- (0001) CoMoN₂ surface (space group #194): r2SCAN meta-GGA work function 3.6 eV
- SnGe6 (space group R-3), (3-1-21) surface: r²SCAN+rVV10 work function 4.6 eV
- VMo7 (space group P4/mmm), (111) surface: r2SCAN meta-GGA work function 4.1 eV
- (111) HfZn₂Al surface (space group #123): r2SCAN meta-GGA work function 4.2 eV
- (001) ThCr2Si2-type LaIr₂Si₂ surface, another termination: r2SCAN meta-GGA work function 2.3 eV
- (110) MgRhSn₂ surface (space group #12): r2SCAN meta-GGA work function 4.1 eV
- (012) NiPd₂Si₃ surface (space group #62), spin polarization neglected: r2SCAN meta-GGA work function 4.7 eV
- (10-11) HoGa₂ surface (space group #191): r2SCAN meta-GGA work function 4.2 eV
- Sc5Hf2Ta3Os10 (space group R-3m), (11-26) surface: r2SCAN meta-GGA work function 4.0 eV
- alpha-W2C (space group P-3m1), (01-11) surface: r2SCAN meta-GGA work function 4.5 eV; vs experimental value: W2C (phase not stated): work function = 4.58 eV (thermionic emission)
- K2NH2 (space group C2), (10-1) surface: r²SCAN+rVV10 work function 2.0 eV
- Nb6As2S7 (space group P-62m), (0001) surface: r2SCAN meta-GGA work function 5.9 eV
- (20-1) Th₂CoGe₂ surface (space group #12): r2SCAN meta-GGA work function 3.0 eV
- (211) cubic Laves phase LaAl₂ surface (space group #227): r2SCAN meta-GGA work function 3.3 eV
- (21-31) La₁₂RuIr₆ surface (space group #148): r2SCAN meta-GGA work function 2.5 eV
- (11-2) MnAg₃Au₂ surface (space group #12): r2SCAN meta-GGA work function 4.5 eV